tetragonal (P42/nmc) ZrO2 with Nd on 6.25% of the cation sites and compensating vacancies on 1.56% of the O sites (clamped to the polar phase's (111) plane at -2% biaxial strain, in its own lowest orientation, one quasi-random Zr30Nd2O63 cell) was studied in r2SCAN+rVV10, where its effective coordination number of Nd equals 7.9, its mean bond length of Nd equals 2.390 Å, its effective coordination number of Zr equals 6.7, its mean bond length of Zr equals 2.147 Å, its effective coordination number of O equals 3.4 and its mean bond length of O equals 2.158 Å.